Calculations on grain-boundary diffusion of Mn along the Σ11 (113)[1-10] symmetric tilt boundary of fcc Rh with RPBE (remark: the same calculation in r2SCAN missed its lab check) yield a ΔE for moving the solute from its most stable bulk Rh site to the segregation site (negative = downhill) of -0.06 eV.